Computed values

According to r²SCAN+rVV10, melt-quenched amorphous (SnO2)0.746(Ga2O3)0.13(ZrO2)0.124 (remark: a learned potential made the glass) has a density of 6.212 g/cm³, a Young's modulus of 134.382 GPa, a mean coordination of the cations of 5.703, a mean bond length of 2.046 Å and a formation energy of -2.007 eV/atom. According to r²SCAN+rVV10, melt-quenched amorphous B0.52Si0.48O0.852N0.592 (remark: a learned potential made the glass) has a density of 2.301 g/cm³, a Young's modulus of 97.566 GPa, a mean coordination of the cations of 3.416, a mean bond length of 1.560 Å and a formation energy of -1.933 eV/atom. At the r²SCAN+rVV10 level, melt-quenched amorphous Si19As9Sb7Se65 (remark: a learned potential made the glass) shows a density of 3.869 g/cm³, a Young's modulus of 12.220 GPa, a mean coordination of 2.550, a mean bond length of 2.377 Å and a formation energy of -0.279 eV/atom. At the r²SCAN+rVV10 level, melt-quenched amorphous (SiO2)0.743(Li2O)0.12(P2O5)0.078(MgO)0.06 (remark: a learned potential made the glass) shows a density of 2.368 g/cm³, a Young's modulus of 62.712 GPa, a mean coordination of the cations of 3.941, a mean bond length of 1.695 Å and a formation energy of -2.815 eV/atom.